1. bare W(110), surface W atom (bonded to 10 W, and to I of the adsorbate; level with the adsorbate-free surface's top heavy atom; one of 10 alike) beside reacted SiI4 (split into Si (on W) and 4 × I (on W)), coverage 0.88 per nm²: r²SCAN ΔSCF on r²SCAN+rVV10 geometries (remark: its lab check passed, but had no case like this; other products may be lower) core-level W 4f7/2 binding energy (from the Fermi level, calibrated to one measured line) 31.17 eV, core-level W 4f7/2 binding-energy shift (relative to the substrate's own line) -0.22 eV, initial-state part of the W 4f7/2 shift (relative to the substrate's own line) -0.10 eV, final-state (screening) part of the W 4f7/2 shift (relative to the substrate's own line) -0.12 eV